Calculated properties

crystal  symmetry  case  theory  remark  result
GdFeO3-type BiMnO3(100)  -  8.4 Å film  HSE06 hybrid DFT  -  ionization potential 5.8 eV
CsInBr3  P-1  -  HSE06 hybrid DFT  -  calculated smallest direct gap 3.717 eV
HfRhCuAl  F-43m  -  r2SCAN meta-GGA  -  volume 15 Å³ per atom
Y3Au2Zn(110)  P4/mmm  10.1 Å film  HSEsol  -  calculated band gap 0.0 eV
V2MnPd8  C2/m  (001) surface, 11.7 Å film  r2SCAN meta-GGA  -  density of states within about 0.2 eV of the Fermi level 0.770 states/eV per atom; spin polarisation near the Fermi level 49.49 %; largest spin moment on one atom 4.286 μB
Ir3B2  Fdd2  neutral Ir vacancy (site 1 of 2), 30-atom cell  rev-vdW-DF2  -  density of states within about 0.4 eV of the Fermi level 0.542 states/eV per atom
In7As3Sb4  C2/m  Sn substituting for In (next to 1 As and 5 Sb), 1 in 21  rev-vdW-DF2  doubtful: it includes the strain energy of another functional's geometry  substitution energy 0.0 eV
CsVCl6(110)  F-43m  14.2 Å film  r2SCAN meta-GGA  -  calculated band gap 1.1 eV